Calculated properties

In in contact with AlGaAs2 (110)
functional: r2SCAN with HSE06 band edges
remark: this method failed a lab check: a barrier's change between two contacts on one III–V crystal; this method failed a lab check: a barrier's change between two nitrides or other such compounds on Si or Ge
n-type Schottky barrier: 1.14 eV
p-type Schottky barrier: 0.60 eV

R-3m HgIn(01-12) on P63/mmc MoSe2(0001)
functional: r2SCAN+rVV10 with HSE06 band edges
remark: this method failed a lab check: a barrier's change between two metals on one substrate
n-type Schottky barrier: 0.32 eV
p-type Schottky barrier: 1.08 eV

cubic ThSe (100) deposited on tetragonal LaSF (001)
functional: r2SCAN+rVV10 with HSE06 band edges
remark: this method failed a lab check: a barrier's change between two metals on one substrate
n-type Schottky barrier: -0.28 eV
p-type Schottky barrier: 2.63 eV

Nb3Os in contact with AlSb (001)
functional: r2SCAN with HSE06 band edges
remark: this method failed its lab check
n-type Schottky barrier: 1.05 eV
p-type Schottky barrier: 0.52 eV

IrSi on Si(001), with segregated Er
functional: r2SCAN with HSE06 band edges
remark: this method failed its lab check; 4f levels left out
n-type Schottky barrier: 0.52 eV
p-type Schottky barrier: 0.60 eV

YB2 on H-terminated diamond(001)
functional: r2SCAN with HSE06 band edges
remark: this method failed its lab check
n-type Schottky barrier: 4.17 eV
p-type Schottky barrier: 1.13 eV

VRh in contact with H-terminated diamond (111)
functional: r2SCAN with HSE06 band edges
remark: this method failed its lab check
n-type Schottky barrier: 3.85 eV
p-type Schottky barrier: 1.45 eV

Pt (001)/Hf-terminated SrHfO3 (101) (orthorhombic perovskite structure)
functional: r2SCAN+rVV10 with HSE06 band edges
n-type Schottky barrier: 3.31 eV

Tl in contact with GaAs (110)
functional: r2SCAN with HSE06 band edges
remark: this method failed a lab check: a barrier's change between two contacts on one III–V crystal; this method failed a lab check: a barrier's change between two nitrides or other such compounds on Si or Ge
n-type Schottky barrier: 0.86 eV
p-type Schottky barrier: 0.37 eV

orthorhombic Hf3AlN (001) deposited on rhombohedral CdCl2 (0001)
functional: r2SCAN+rVV10 with HSE06 band edges
remark: this method failed a lab check: a barrier's change between two metals on one substrate
n-type Schottky barrier: 0.70 eV
p-type Schottky barrier: 4.16 eV

Pt on CdS(000-1)
functional: r2SCAN with HSE06 band edges
remark: this method failed a lab check: a barrier's change between two contacts on one III–V crystal; this method failed a lab check: a barrier's change between two nitrides or other such compounds on Si or Ge
n-type Schottky barrier: 0.81 eV
p-type Schottky barrier: 1.35 eV
experimental value: Pt on CdS: Schottky barrier for electrons = 1.1 eV (300 K, n-type, chemically prepared surface, photoelectric)

MoNi3 on GaN(000-1)
functional: r2SCAN with HSE06 band edges
remark: this method failed its lab check
n-type Schottky barrier: 1.46 eV
p-type Schottky barrier: 1.69 eV

cubic PrMg2 (111) deposited on tetragonal GdVO4 (110)
functional: r2SCAN+rVV10 with HSE06 band edges
remark: this method failed a lab check: a barrier's change between two metals on one substrate; 4f levels left out
n-type Schottky barrier: 0.33 eV
p-type Schottky barrier: 4.13 eV

Ti2N on Ge(110)
functional: r2SCAN with HSE06 band edges
remark: this method failed its lab check
n-type Schottky barrier: 0.54 eV
p-type Schottky barrier: 0.11 eV

Lu3Si5 on InAs(001)
functional: r2SCAN with HSE06 band edges
remark: this method failed a lab check: a barrier's change between two contacts on one III–V crystal; this method failed a lab check: a barrier's change between two nitrides or other such compounds on Si or Ge
n-type Schottky barrier: -0.48 eV
p-type Schottky barrier: 0.73 eV

tetragonal In (110) deposited on orthorhombic Ge2ON2 (110)
functional: r2SCAN+rVV10 with HSE06 band edges
remark: this method failed a lab check: a barrier's change between two metals on one substrate
n-type Schottky barrier: 1.05 eV
p-type Schottky barrier: 3.41 eV